With r2SCAN, we obtain for an In atom (bonded to 5 O; 2.27 Å from the defect) at an O vacancy (charge +2; the missing O was bonded to 3 In and 1 Zn; nearest metals Zn at 1.7 Å, In at 2.2 Å, In at 2.3 Å, Ga at 3.1 Å and Ga at 3.3 Å) in amorphous InGaZnO4 (a-InGaZnO4) (remark: such values missed their lab check, which had only other elements; a learned potential made the glass; includes a lasting rearrangement of the glass) a ¹¹⁵In nuclear quadrupole coupling constant (C_Q) of 220 MHz and a quadrupole asymmetry parameter η of 0.53.